DFT results

Calculations on a neutral platinum-on-rhodium antisite in PtRh2S4 [#141] (28-atom cell, from the pure elements) with HSE06 (remark: doubtful: it includes the strain energy of another functional's geometry) yield a defect formation energy of 0.40 eV.
With LDA, we obtain for a neutral copper-on-aluminum antisite (site 1 of 3) in PtCuAl6 [#123] (32-atom cell, from the pure elements) (remark: doubtful: it includes the strain energy of another functional's geometry) a defect formation energy of 0.23 eV.
Calculations on the neutral lead vacancy in Zr5Pb3P [#193] (36-atom cell, from the pure elements) with PET-OMAD-S (machine-learned potential) yield a defect formation energy of 2.64 eV.
With rVV10, we obtain for a neutral bismuth-on-gallium antisite in BiGaSnTe [#160] (28-atom cell, from the pure elements) a defect formation energy of 0.71 eV.